First-principles data

PBEsol on rescaled r2SCAN geometries run on tungsten carbide (W2C) (space group P-31m), O_i, under 1 bar of O2, if no compound forms (remark: not checked against measurements) finished: log₁₀ ceq (dissolved O atoms per host atom, T = 400 °C) = -2.9, log₁₀ ceq (dissolved O atoms per host atom, T = 800 °C) = -3.7